Calculated properties

Hf1 N2 O1 Ti2 [I4mm, No. 107], neutral Ti-site vacancy (next to 5 N and 1 O), 30-atom cell, chemical potentials of the pure elements by DFT (LDA) → formation energy 2.03 eV
awaruite (FeNi<sub>3</sub>) by DFT-r2SCAN (remark: doubtful: it includes the strain energy of another functional's geometry) → energy of mixing from Fe and Ni in the Fm-3m structure -314.8 meV/atom
zinc-blende CdTe(110) [F-43m, No. 216], t<sub>film</sub> = 11.7 Å by HSE06@PBE → computed band gap 1.90 eV; vs measured: bulk CdTe (F-43m): band gap 1.44 eV (298 K)
Mo3Ir [Pm-3n], Pt substituting for Ir, 25% Pt by DFT-PBE → density of states within about 0.4 eV of the Fermi level 1.085 states/eV per atom
rock-salt ScN [Fm-3m, No. 225], C dopant on a N site, on 1 of 16 sublattice sites by DFT-r2SCAN (remark: doubtful: the moment doesn't fit the electron count, so bands are partly filled on this k-mesh) → net spin moment of the cell 0.776 μB, largest spin moment on one atom 0.160 μB
Hf3ZrSSe7 [Cm], sheet, 1 layer by HSE06@PBE → computed band gap 1.31 eV
D019 Ni<sub>3</sub>Sn(0001), t<sub>film</sub> = 4.3 Å by DFT-PBE → mean distance to the nearest neighbour 2.506 Å, distance between the film's outermost nuclei 2.641 Å, shortest distance between two atoms 2.447 Å
As2 Co1 [P-1, No. 2], neutral As-site vacancy (site 2 of 2), 36-atom simulation cell, Co-rich chemical potentials by DFT-PBEsol → formation energy 2.43 eV
NbAl12 [Im-3], neutral Al vacancy, 26-atom cell by optB88-vdW → density of states within about 0.4 eV of the Fermi level 0.483 states/eV per atom
NiFe [R-3m], (10-10) surface, 4.4 Å film by EAM (force field) → surface energy 1.79 J/m²
C2 K1 La1 O6(100) [Pmn2<sub>1</sub>, No. 31], t<sub>film</sub> = 7.7 Å by PBE+D3(BJ) → electron affinity 2.37 eV
Al6 Ga1(100) [C2/m, No. 12], t<sub>film</sub> = 9.4 Å by DFT (LDA) → work function 4.07 eV
As2 Ba1 Mo1 O8 [C2/m, No. 12] by PW91 → largest spin moment on one atom 1.380 μB
Al2 Th1 [P6/mmm, No. 191] by LDA (VWN) → density of states within about 0.2 eV of the Fermi level 0.247 states/eV per atom, mean Fermi velocity 4.054 10⁵ m/s
face-centered cubic La, Cd substitutional, on 1 of 27 sublattice sites by DFT-PBEsol → density of states within about 0.4 eV of the Fermi level 1.561 states/eV per atom
NiAs, (11-20) film, about 7 Å thick, with Co for the outermost Ni by DFT-r2SCAN → density of states within about 0.2 eV of the Fermi level 0.527 states/eV per atom
Cd1 S3 Zn2 [Cmc2<sub>1</sub>, No. 36] by SevenNet-l3i5 (machine-learned potential) → volume 22.1 Å³ per atom
B1 N1, neutral B-site vacancy in a sheet, supercell of 32 atoms at an in-plane biaxial strain of +1.6% by optB88-vdW → ionization energy 6.20 eV
La1 Pb2 Sn1 [P4/mmm, No. 123] by PBE+D3(BJ) (remark: doubtful) → density of states within about 0.4 eV of the Fermi level 0.567 states/eV per atom
Al4 Ir1 Pt2 [Cm, No. 8] by DFT-PBE (remark: doubtful: the cell and its end members may not have kept one structure) → energy of mixing from Ir3Al4 and Pt3Al4 in the C2/m structure 10.71 meV/atom
CdCl2 [R-3m], sheet, 4 layers by r²SCAN+D4 → ionization energy 8.32 eV
LiNbO3-type MnSnO<sub>3</sub> by PBE+U (remark: not the ground state) → computed band gap 0.00 eV
Ag9 Au1 Bi1 In1 [Amm2, No. 38] by DFT-r2SCAN → density 11.00 g/cm³, mean distance to the nearest neighbour 2.914 Å, lattice constant a 4.110 Å, lattice constant b 6.029 Å, lattice constant c 18.17 Å, mean distance from In to its 12 nearest neighbours 2.965 Å
Mo1 Nb1 Se8 W2 [Pmm2, No. 25], P dopant on a Se site (site 1 of 4), on 1 of 16 sublattice sites by MACE-MPA-0 (machine-learned potential) (remark: doubtful: it includes the strain energy of another functional's geometry) → substitution energy 0.96 eV